| crystal | space group | theory | remark | result |
|---|---|---|---|---|
| Rb2VCl3F | Immm | HSE06 | not the ground state | maximum atom-resolved spin moment 2.437 μ_B |
| Co2CuSc4 | No. 166 | PBEsol | - | elastic tensor component C33 133.8 GPa; elastic tensor component C44 50.42 GPa; Poisson's ratio (Voigt–Reuss–Hill average) 0.345; polycrystalline P-wave velocity 5.321 km/s; aggregate shear-wave velocity VS 2.589 km/s; ΘD (elastic) 338.0 K |